First-principles data

1. rhombohedral Li5H4F (R-3m): LAK (remark: doubtful: it includes the strain energy of another functional's geometry) E_form -1.02 eV/atom
2. trigonal YGa3Al2 (P-3m1): GGA-PBEsol E_form -0.36 eV/atom
3. orthorhombic Li2MgBr3Cl (Amm2): r²SCAN E_form -1.90 eV/atom
4. LaMo2Ge2C (P4/mmm): r²SCAN+SOC E_form -0.48 eV/atom